{"formula": "Co(0001) surface, no adsorbates or surface termination groups", "case": "reaction Br* + H* → HBr (ligand's removal by adsorbed hydrogen; following HBr → Br* + H*), 0.84 nm² surface cell", "xc": "r2SCAN+rVV10", "d(H–Br) at the TS (bond formed) [Å]": 1.45, "length of the shortest of 3 scissile H–Co bonds in the TS geometry [Å]": 2.75, "TS bond length r(H–Co), longest of 3 bonds broken in the reaction [Å]": 3.94, "length of the shortest of 3 scissile Br–Co bonds in the TS geometry [Å]": 2.75, "TS bond length r(Br–Co), longest of 3 bonds broken in the reaction [Å]": 4.01, "lower bound on the imaginary vibrational wavenumber of the transition state [cm^-1]": 145}